Simulation summary

We ran ωB97M-V/SMD//B3LYP-D4 with no outer waters on the aqueous conversion of [Ca(C4H4O6)(OH)(H2O)4]⁻ (distorted octahedral, singlet, ligand bound by 1 carboxyl O, protonated at alcohol O ×2) to [Ca(C4H3O6)(H2O)5]⁻ (pentagonal bipyramidal, singlet, ligand bound by 1 alcohol O and 1 carboxyl O, protonated at alcohol O) (balanced by liquid water; ligand, in any protonation state: L-tartrate) (remark: not checked against measurements) and found that its standard Gibbs energy change (ΔG°, 25 °C) is 8.0 kJ/mol.

We ran r²SCAN with semicore states on an In atom (bonded to 5 O at 2.09 to 2.16 Å) in non-crystalline In2O3 (defect-free, quenched sample 7) (remark: such values missed their lab check, which had only other elements; a learned potential made the glass) and found that its nuclear quadrupole interaction constant C_Q(¹¹⁵In) is 329 MHz.

We ran r²SCAN+rVV10 on rev-vdW-DF2 geometries on an ordered monolayer of the thiol C12H26S (R-SH → RS* + ½ H2, R = dodecyl) on clean θ-TaN(0001) (Ta-terminated) (3.84 molecules per nm², 2 per cell) (remark: not checked against measurements; the uncoated surface has a lower, rebuilt form) and found that its monolayer formation energy per molecule from the uncoated substrate and the vapor (negative values favorable) is -4.19 eV.

When the gas-phase dissociative electron attachment e⁻ + ScEt2(NH2) → ScEt2⁻ + NH2 is calculated with PBE0-D3(BJ)//ωB97X-D3(BJ) (remark: not checked against measurements), the thermochemical onset at 0 K is 3.64 eV.

We ran rev-vdW-DF2 with HSE06 band edges on Cr substituting for Mg in ordered Mg0.25Zn0.75Se (space group P-43m) (an ordered alloy, with the pure elements as reservoirs) (remark: not checked against measurements) and found that its energy of defect formation with the Fermi level at the gap centre is 2.72 eV and its most stable charge state with the Fermi level at midgap is 0.00 e.

We ran PBE0-D3(BJ) on r²SCAN+rVV10 geometries on the reaction C-C + HBr → C-Br + H-C of one molecule with one C-C bond in a-C:H network whose H atomic fraction is 36% (represented by C96H54) (at one 1.57 Å bond picked as typical, with the attacked C bonded to 1 H and 3 C, and the leaving C to 4 C at angles of 98°, 104° and 121° to the bond) (remark: the same calculation in r2SCAN+rVV10 missed its lab check on reaction energies; the glass is a bond-switching model; the product is barely a minimum) and found that its energy of reaction from the separated gas molecule and glass, negative when energetically favored is 4.03 eV.

We ran r2SCAN on an O atom (bonded to 2 In and 1 Ga; 3.76 Å from the defect) at interstitial H (charge +1; as a hydroxyl; nearest metals Ga at 2.4 Å, In at 2.6 Å, Ga at 3.1 Å, Ga at 3.2 Å and In at 3.2 Å) in amorphous oxide of In and Ga in the atomic ratio 1:2 (remark: such values missed their lab check; a learned potential made the glass; includes a lasting rearrangement of the glass) and found that its C_Q (e²qQ/h) of ¹⁷O is 6.10 MHz and its η (EFG) is 0.57.

When an additional O atom in a-Ti38B25N37 (in one cell, at the most stable site, with nearby atoms Ti 1.98, Ti 2.00, Ti 2.04, Ti 2.15 Å away, without zero-point energy) is calculated with PBEsol on rescaled r²SCAN geometries (remark: not checked against measurements; a site's energy may be too low, if the glass itself settled; a most stable site has a host atom moved to another place, and a lower one may have been missed; a learned potential made the glass), the energy of solution per solute atom at the most favorable site with respect to gas-phase triplet O2 is -4.36 eV.